Calculated properties

* bare, unpassivated (1̄11) surface of the monoclinic polymorph of ZrO₂, surface Zr atom (bonded to 6 O, and to N of the adsorbate; 0.9 Å below the adsorbate-free surface's top heavy atom; one of 3 alike) beside reacted Zr(NMe2)4 (split into C6H18N3Zr (on O and Zr) and C2H6N (on Zr)), θ = 0.75 nm⁻²: PBEsol ΔSCF on r2SCAN+rVV10 geometries (remark: its lab check passed, but had no case like this; other products may be lower; less sure for a transition metal in a compound) core-level Zr 3d5/2 binding-energy shift (relative to the substrate's own line) -0.17 eV